antiparallel CdBr₂ homobilayer with the stacking sequence AbC AcB, atomic planes listed from the bottom, A/B/C for anions and a/b/c for cations by optB86b-vdW (remark: not checked against measurements) => calculated band gap 2.96 eV
SiH2Cl adsorbed on Si-terminated TaSi2(10-12) precovered with 11.8 Si per nm², 1.53 nm² cell by rev-vdW-DF2 => net Bader charge on the adsorbate 0.02 e, work function change on adsorption -0.17 eV, highest harmonic wavenumber of the adsorbate 2168 cm-1
one zinc atom incorporated on the aluminum sublattice in the outermost plane of the aluminum-terminated (100) face of NiAl by rev-vdW-DF2 => height of Zn above the clean surface's top atoms 0.01 Å, displacement of Zn from the lattice site 0.01 Å, distance from Zn to the nearest Ni 2.48 Å, distance from Zn to the nearest Al 2.85 Å, Bader charge of Zn 0.02 e, largest displacement of a host atom 0.04 Å
a single Ir adatom on Pd(100) by RPBE (remark: the same calculation in r2SCAN+rVV10 missed its lab check on barriers; the slab's magnetism may be an artefact) => hopping diffusion barrier in the easiest direction 1.179 eV, barrier for exchange with a surface atom 0.348 eV
P63mc AlN containing 1.3×10²¹ cm⁻³ of Pb_Al substitutional defects (2.78% of Al sites), periodic dopants in charge state q = 0, undoped lattice parameters from r2SCAN, w/o SOC by r2SCAN (remark: not checked against measurements) => calculated mean energy of the minority-spin impurity band in the gap (above the valence band edge) 3.46 eV, calculated bottom of the minority-spin impurity band in the gap (above the valence band edge) 3.27 eV, calculated top of the minority-spin impurity band in the gap (above the valence band edge) 3.56 eV, filling of the minority-spin impurity band in the gap 0.0 %, share on Pb of the minority-spin impurity band in the gap 34 %, share on Pb's neighbors of the minority-spin impurity band in the gap 53 %
the aqueous cleavage of the Si-O bond of SiF3-OSiH3 (a cluster model of SiO2) by HF2⁻, 6 further explicit waters, etchant at 1 mol/L, associative path by LC-ωPBE-D3(BJ)/SMD//B3LYP-D4 (remark: this method missed its lab check; the change with temperature is unreliable) => log10 of the Eyring rate per bond in s⁻¹ (80 °C, 1 mol/L of etchant) 6.8
am-Ga₂O₃, Ga atom (with a share of the trapped electrons; neighbours O at 1.91, 1.91 and 1.92 Å; nearest metal Ga at 2.53 Å; 1.49 Å from the defect) at an O vacancy with one H 3.0 Å away (charge -1; as H on metal; the missing O was bonded to 3 Ga; the metals nearest to the vacant site are Ga at 1.5 Å, Ga at 1.8 Å, Ga at 2.3 Å, Ga at 3.2 Å and Ga at 3.5 Å) by LAK ΔSCF on r2SCAN geometries (remark: not checked against measurements; a learned potential made the glass; metals trap two of the electrons; without the cell's charged background, about 0.2 eV higher per unit of positive charge) => core-level Ga 2p binding-energy shift (relative to its element's mean in the defect-free film) -0.32 eV
gaseous TiC10F3H15, the monomer of Ti2(C5Me5)2F6, from the crystal with space group P21/c, 6 formula units per primitive cell by rev-vdW-DF2 => dipole moment 4.61 D
amorphous 4:1:1 indium-gallium-zinc oxide, O atom (bonded to 1 In, 1 Ga and 1 Zn; 3.33 Å from the defect) at an O vacancy holding one H (charge -1; as H on metal; the missing O was bonded to 2 In, 1 Ga and 1 Zn; nearest metals Zn at 2.0 Å, In at 2.2 Å, In at 2.3 Å, Ga at 2.5 Å and Ga at 3.3 Å) by LAK on r2SCAN geometries (remark: such values missed their lab check; a learned potential made the glass; it may ionize in a larger cell; metals trap two of the electrons, and in HSE06 such forms are almost never as stable as charge +1) => quadrupole coupling C_Q of ¹⁷O 4.83 MHz
bare Ge(001)-(2×1) surface, biaxial strain −3.0%, reaction Si2H6(g) → SiH3* + SiH3* (dissociative adsorption; the two halves go to the two atoms of one dimer) at whichever two nearby dimer atoms give the lowest path (bare Ge and bare Ge), cell cross-section 2.41 nm² parallel to the surface by transition-state theory on RPBE//r2SCAN+rVV10 (remark: r2SCAN+rVV10 missed its lab check on barriers; a lower path may exist) => log10 of the rate of crossing the barrier in s⁻¹ (from the gas at 1 Torr, per free site, 300 °C) -9.1, log10 of the rate of crossing the barrier in s⁻¹ (from the gas at 1 Torr, per free site, 400 °C) -7.4, log10 of the rate of crossing the barrier in s⁻¹ (from the gas at 1 Torr, per free site, 500 °C) -6.2
a Si vacancy near the interface of Si2N2O on Si(001), 3.5 Å into the Si from interface 2, at a site bonded to 4 Si by r2SCAN (remark: one site in one model; a nearby site is lower; a lower state of another sort isn't counted; includes a wider rearrangement of the stack; its rebonding leaves an atom further out short of a bond; not converged with the cell's size; the same calculation in HSE06 missed its lab check) => effective correlation energy U (charge +1) 0.94 eV
OH-terminated α-cristobalite SiO₂(101), 4.9 single SiOH/nm², reaction O-Ge(OMe)3* + Sb(SiMe3)3 → O-Ge(OMe)2(Sb(SiMe3)2)* + SiMe3(OMe) (ligand swap with a co-reactant; following O-H* + Ge(OMe)4 → O-Ge(OMe)3* + MeOH; the grafted Ge is bonded to one O of the surface), cell cross-section 1.63 nm² parallel to the surface by RPBE//r2SCAN+rVV10 (remark: not checked against measurements) => activation barrier (from the adsorbed state) 1.25 eV, transition-state energy (relative to the separated reactants) 1.88 eV, reverse barrier (from the adsorbed products) 2.46 eV, overall barrier (largest rise from any state to a later one, desorption included) 1.88 eV
(Be, Hf) co-doped layered hexagonal AlN with 12.5% Be and 12.5% Hf on the cation sites, layers held flat, unstressed, disorder represented by a single Al₃₆Be₆Hf₆N₄₈ quasirandom cell by HSE06 on r2SCAN+rVV10 geometries (remark: not checked against measurements) => energy relative to the wurtzite phase 164.6 meV per formula unit
monoclinic ZrO2 (P21/c), Ge migration by the interstitial mechanism, path: the lowest for long-range travel within one plane, charge 0 by HSE06 (remark: not checked against measurements) => migration barrier 2.65 eV
reaction between adsorbed Al(CH₃CH(CH₂)CH₃)3 and adsorbed NiCl₂ yielding Al(CH₃CH(CH₂)CH₃)3Cl and NiCl adsorbates on aluminum-terminated Ni₂Al₃(101̄1) by optB88-vdW//rev-vdW-DF2 (remark: this method puts whole depositions too far uphill) => reaction energy (each species adsorbed separately) -0.16 eV
diamond cubic Si (Fd-3m), Ge on Si's site next to interstitial C, net spin 1 μB at charge +1 and 0 μB at charge 0 by DD-r2SCAN (remark: from an extrapolated curve; such barriers missed their lab check, and real ones can be far lower) => classical capture barrier from the configuration-coordinate curves (hole capture at charge 0) 0.16 eV
HCOO adsorbed on F-precovered Ru(0001) with 11.8 F atoms per nm², 1.02 nm² of surface per periodic cell by RPBE//rev-vdW-DF2 (remark: the same calculation in rev-vdW-DF2 missed its lab check on clean surfaces) => formation energy (against H2O(g), CH4(g) and H2(g)) 3.13 eV, change in adsorption energy from the clean surface (positive if weaker) 1.56 eV
indium zinc oxide (amorphous, 1 In per 2 Zn), O atom (bonded to 1 In and 3 Zn; 2.75 Å from the defect) at an O vacancy (charge +2; the missing O was bonded to 2 In and 2 Zn; nearest metals In at 2.2 Å, Zn at 2.2 Å, In at 2.3 Å, Zn at 2.8 Å and Zn at 3.4 Å) by LAK on r2SCAN geometries (remark: such values missed their lab check; a learned potential made the glass; the sign means little, as η is near 1) => quadrupole coupling C_Q of ¹⁷O -2.10 MHz
amorphous Si₂N₂O terminated with 1.7 NH₂, 3.4 OH and 3.4 NH groups per nm², etch step (*N)(*O)2Si(NH2) + HF(g) + H2O(g) → (*N)(*O)SiF(NH2) + *OH + H2O(g) (HF breaking the Si-O back bond, with H2O as the proton's relay), cleavage of the 1.63 Å bond of the Si initially coordinated by O at 1.63 and 1.64 Å and N at 1.71 and 1.72 Å, cell area 1.18 nm² by r2SCAN+rVV10 (remark: not checked against measurements; a better way to the gas may need less; its edge-sharing tetrahedra may be unusually reactive; one patch of a glass that a learned potential made; one site of one small amorphous model; the surface is metastable, as it has a lower form) => desorption energy of the gaseous product 0.96 eV
bare AlN(10-10), ordered monolayer of the thiol C12H10S (R-SH → RS* + H*, R = biphenyl-4-yl, H* on a surface anion), 2.59 molecules per nm², 2 per cell by rev-vdW-DF2 (remark: this kind of calculation missed its lab check) => monolayer thickness (from the uncoated surface's top atom to the molecules', not counting H) 6.8 Å
polar Pca2_1 Hf₀.₅Zr₀.₅O₂(001) slab between the (110) faces of two molybdenum electrodes shorted together, 8 cation planes thick, ordered alloy, bcc Mo strained to fit the film, single domain, polarization counted from cubic fluorite, with Ge in place of all the outermost cations at its top interface, polarized toward the top interface, at the interface that the polarization points toward by r2SCAN+rVV10 (remark: not checked against measurements; an interface reacted) => distance from the film's outermost cations to the electrode's first plane 2.40 Å, buckling of the electrode's first plane 0.31 Å, Bader charge of the nearer half of the electrode 5.29 e/nm², mean Bader charge of the film's outermost O -1.14 e, greatest height of the film's O beyond its outermost cations 1.16 Å
phosphorus in-diffusion at W(110), 1.8 P per nm², inward diffusion, most stable site on the surface to most stable site at 2.15–4.3 Å depth by r2SCAN+rVV10 on rescaled rev-vdW-DF2 geometries (remark: not checked against measurements; the saddle leads to a state with a displaced host atom) => overall barrier (without zero-point energy) 8.98 eV
bare non-crystalline HfO₂, C atom (in C2H3O2; bonded to 2 O and C) of reacted acetic acid (split into C2H3O2 (on Hf) and H (on O)), adsorption density 0.84 nm⁻² by r2SCAN ΔSCF on r2SCAN+rVV10 geometries (remark: not checked against measurements; one small patch, and a learned potential made the glass; other products may be lower; less sure, as electrons probably drifted into a level that the hole pulls down) => core-level C 1s binding-energy shift (relative to C bonded to 2 O and C in gaseous AcOH) -1.33 eV, final-state (screening) part of the C 1s shift (relative to C bonded to 2 O and C in gaseous AcOH) -1.64 eV
gas-phase reaction Ir(hfac)(CO)₂ + SiH₂Cl₂ → IrH(SiHCl₂)(hfac)(CO)₂, hfac: hexafluoroacetylacetonate by ωB97X-D3(BJ) => Hirshfeld charge on the Ir in the first reactant 0.10 e, Si-H distance (reacting bond in the second reactant) 1.47 Å, Si-H Mayer bond order (reacting bond in the second reactant) 0.94, Hirshfeld charge on the Si in the second reactant 0.35 e
layered hexagonal (held flat) AlN with Ca on 16.7% of the cation sites and Si on 16.7% of the cation sites, clamped to the wurtzite phase's (0001) plane at +1% biaxial strain, one quasi-random Al32Ca8Si8N48 cell by LDA (remark: not checked against measurements) => lattice constant a 3.193 Å, lattice constant c 4.481 Å
H_ad on Ir(100) by optB88-vdW//rev-vdW-DF2 (remark: the same calculation in rev-vdW-DF2 missed its lab check) => formation energy (against H2(g)) -0.60 eV
cubic Y2O3 (Ia-3), Ni on Y's site, charge -1, spin 1, on the Y site with 6 O at a mean 2.28 Å, about S6 symmetry, nucleus: Ni with 6 O at 2.24 Å, part of the defect and with the most spin by HSE06 (remark: transition-metal guests' couplings missed their lab check; much of the isotropic part may be the PAW potential's error; the orbital term is left out, and may be large) => isotropic ⁶¹Ni hyperfine coupling a 74.3 MHz
bare Ni(111), ordered monolayer of the carboxylic acid C3H6O2 (R-COOH → RCOO* + ½ H2, R = ethyl), 5.5 molecules per nm², 2 per cell by r2SCAN+rVV10 on rev-vdW-DF2 geometries (remark: this kind of calculation missed its lab check; such changes were mostly too negative) => change in work function on coating -1.35 eV
octafluorocyclobutane adsorbed on bare Al(111), non-dissociative adsorption, θ = 0.91 nm⁻² by r2SCAN+rVV10 => shortest nonbonded distance from adsorbate F to surface Al 3.51 Å
gas-phase ion-pair formation e⁻ + Sc(tBu)Cl₂ → ScCl₂⁻ + tBu⁺ + e⁻ by PBE0-D3(BJ)//ωB97X-D3(BJ) (remark: not checked against measurements) => thermochemical threshold energy at 0 K 7.86 eV
the gas-phase ligand exchange ZrCl4 + Zn(C2H5)2 → Zr(C2H5)Cl3 + Zn(C2H5)Cl by ωB97M-V//ωB97X-D3(BJ) (remark: not checked against measurements) => Gibbs energy of reaction at 100 °C and 1 bar 10.4 kJ/mol, Gibbs energy of reaction at 200 °C and 1 bar 8.7 kJ/mol, Gibbs energy of reaction at 300 °C and 1 bar 7.0 kJ/mol, Gibbs energy of reaction at 400 °C and 1 bar 5.2 kJ/mol
dinickel silicide (Ni₂Si) (Pnma, No. 62), Pt at an interstitial site by r2SCAN (remark: not checked against measurements; it pushes an atom of Ni off its site) => solution energy (against bulk Pt) 3.04 eV